Calculated properties

Compound, Space group, Method, Result
K2Li2Be3F10, P2/c, r²SCAN+rVV10, static k value 6.0
CaMgNiAl2Si, "Cmcm, #63", r²SCAN, ρ 3.19 g/cm^3; cohesive energy of the solid 3.76 eV/atom; N(EF) 0.435 per eV per atom
KAu2Si2, "I4/mmm, #139", GGA-PBEsol, PBEsol orientation-averaged coefficient of linear thermal expansion α at room temperature in the full quasiharmonic approximation 21.6 ppm/K; PBEsol percentage of the other modes' thermal expansion cancelled at room temperature by phonons that stiffen on expansion 0.0 %
K2SiP2, "Ibam, #72", "an independent-particle absorption spectrum (r²SCAN+rVV10, shifted to HSE06's gap)", Δn(589 nm) 0.408; refractive index at 589 nm 2.52; calculated optical absorption edge minus bandgap 0.60 eV